{"formula": "hexagonal Si2Y", "experiment": "density 4.265 g/cm³ (hexagonal, X-ray)", "xc": "r2SCAN", "D_calc [g cm⁻³]": 4.20, "energy above the lowest-energy combination of other phases [meV per atom]": 96, "cohesive energy [eV per atom]": 5.03, "total density of states (TDOS) at EF [per eV per atom]": 0.61}
{"formula": "WAl12", "sg": "Im-3", "experiment": "density 3.869 g/cm³ (X-ray)", "xc": "PBEsol", "D_calc [g cm⁻³]": 3.94, "energy above the lowest-energy combination of other phases [meV per atom]": 3, "total density of states (TDOS) at EF [per eV per atom]": 0.28}
{"formula": "BaHfTe3", "sg": "Pnma", "xc": "r²SCAN+rVV10", "D_calc [g cm⁻³]": 6.96, "energy above the lowest-energy combination of other phases [meV per atom]": -1, "cohesive energy [eV per atom]": 4.71}
{"formula": "BiK3S3", "sg": "P213", "xc": "r²SCAN+rVV10", "D_calc [g cm⁻³]": 3.41, "energy above the lowest-energy combination of other phases [meV per atom]": -62, "cohesive energy [eV per atom]": 3.23}
{"formula": "Pd2B", "sg": "Pa-3", "experiment": "Pd2B (orthorhombic, Pnnm): density 9.93 g/cm³ (theoretical density from lattice)", "xc": "r2SCAN", "D_calc [g cm⁻³]": 10.09, "energy above the lowest-energy combination of other phases [meV per atom]": 31, "cohesive energy [eV per atom]": 5.04, "total density of states (TDOS) at EF [per eV per atom]": 0.27}
{"formula": "Te2Th", "sg": "P-62m", "xc": "r²SCAN+rVV10", "D_calc [g cm⁻³]": 8.62, "energy above the lowest-energy combination of other phases [meV per atom]": -44, "cohesive energy [eV per atom]": 5.21, "total density of states (TDOS) at EF [per eV per atom]": 0.05}
{"formula": "PdRe3Ti4", "sg": "P4/mmm", "xc": "r2SCAN", "D_calc [g cm⁻³]": 11.82, "energy above the lowest-energy combination of other phases [meV per atom]": 23, "cohesive energy [eV per atom]": 6.20, "total density of states (TDOS) at EF [per eV per atom]": 0.53}
{"formula": "CaNb2O6", "sg": "Pbcn", "experiment": "density 4.7 g/cm³ (orthorhombic, single crystal, directly measured, not X-ray, direct density measurement)", "xc": "r2SCAN", "D_calc [g cm⁻³]": 4.72, "energy above the lowest-energy combination of other phases [meV per atom]": -34, "cohesive energy [eV per atom]": 6.66}
{"formula": "chalcopyrite-type CuN2P", "xc": "r²SCAN+rVV10", "D_calc [g cm⁻³]": 5.35, "energy above the lowest-energy combination of other phases [meV per atom]": -14, "cohesive energy [eV per atom]": 4.64}
{"formula": "Au2Ta", "sg": "I4/mmm", "xc": "revTPSS", "D_calc [g cm⁻³]": 18.74, "total density of states (TDOS) at EF [per eV per atom]": 0.58}
{"formula": "AlGeRe2", "sg": "P4mm", "xc": "r2SCAN", "D_calc [g cm⁻³]": 13.80, "energy above the lowest-energy combination of other phases [meV per atom]": 148, "cohesive energy [eV per atom]": 5.72, "total density of states (TDOS) at EF [per eV per atom]": 0.34}
{"formula": "Ac4C9", "sg": "I-43d", "xc": "r2SCAN", "D_calc [g cm⁻³]": 7.47, "energy above the lowest-energy combination of other phases [meV per atom]": 27, "cohesive energy [eV per atom]": 6.57}
{"formula": "V3(PO4)2", "sg": "Pmna", "xc": "r²SCAN+U", "D_calc [g cm⁻³]": 4.23, "energy above the lowest-energy combination of other phases [meV per atom]": 37}
{"formula": "LaNi2GeSb", "sg": "P4/nmm", "xc": "r2SCAN", "D_calc [g cm⁻³]": 8.06, "energy above the lowest-energy combination of other phases [meV per atom]": 8, "cohesive energy [eV per atom]": 4.69, "total density of states (TDOS) at EF [per eV per atom]": 0.45}
{"formula": "MoW2Zn", "sg": "P4/nmm", "xc": "r2SCAN", "D_calc [g cm⁻³]": 14.16, "energy above the lowest-energy combination of other phases [meV per atom]": 152, "cohesive energy [eV per atom]": 5.64, "total density of states (TDOS) at EF [per eV per atom]": 0.68}
{"formula": "AsNdO4", "sg": "P21/c", "xc": "r2SCAN", "D_calc [g cm⁻³]": 5.89, "energy above the lowest-energy combination of other phases [meV per atom]": 9}
{"formula": "BaRu21", "sg": "P-62m", "xc": "r2SCAN", "D_calc [g cm⁻³]": 10.72, "cohesive energy [eV per atom]": 5.97, "total density of states (TDOS) at EF [per eV per atom]": 1.007}
{"formula": "BaH2ILaO", "sg": "P4/nmm", "xc": "r²SCAN+rVV10", "D_calc [g cm⁻³]": 5.15, "energy above the lowest-energy combination of other phases [meV per atom]": 64, "cohesive energy [eV per atom]": 4.46}
{"formula": "2H-CuInO2", "sg": "P63/mmc", "xc": "r2SCAN", "D_calc [g cm⁻³]": 6.39, "energy above the lowest-energy combination of other phases [meV per atom]": 21, "cohesive energy [eV per atom]": 4.32}
{"formula": "LiAl5As4Se2", "sg": "Pmc21", "xc": "r²SCAN+rVV10", "D_calc [g cm⁻³]": 3.64, "energy above the lowest-energy combination of other phases [meV per atom]": 8, "cohesive energy [eV per atom]": 3.98}
{"formula": "Li2Mo3Se4", "sg": "P-1", "xc": "r2SCAN", "D_calc [g cm⁻³]": 6.07, "energy above the lowest-energy combination of other phases [meV per atom]": -5, "cohesive energy [eV per atom]": 4.24}
{"formula": "Rb2Cr2O7", "sg": "C2/c", "experiment": "Rb2Cr2O7 (triclinic, P-1): density 3.125 g/cm³", "xc": "r2SCAN", "D_calc [g cm⁻³]": 3.29, "energy above the lowest-energy combination of other phases [meV per atom]": -30, "cohesive energy [eV per atom]": 4.61}
{"formula": "Cu2Ni4(TeO6)(TeO3)2", "sg": "P-1", "xc": "r²SCAN+U", "D_calc [g cm⁻³]": 5.88, "energy above the lowest-energy combination of other phases [meV per atom]": 48}
{"formula": "Sr2CaB2N4", "sg": "R-3m", "xc": "r2SCAN", "D_calc [g cm⁻³]": 3.51, "energy above the lowest-energy combination of other phases [meV per atom]": -8, "cohesive energy [eV per atom]": 5.46}